Calculated properties

With HSEsol, we obtain for PbP2O6 (space group P-31m) a calculated band gap of 4.58 eV.